Calculated properties

Crystal & Method & Distance to the nearest Ir atom (at its lowest site) [Å] & Height above the clean surface's outermost atom (at its lowest site) [Å] & Bader charge (at its lowest site) [e] & Magnitude of its Hirshfeld spin moment (at its lowest site) [μB] & Energy in the hcp hollow less that in the fcc hollow [eV] \\
\hline
lone C ad-atom on Ir(111) & r²SCAN+rVV10 & 1.93 & 1.07 & -0.48 & 0.00 & -0.256 \\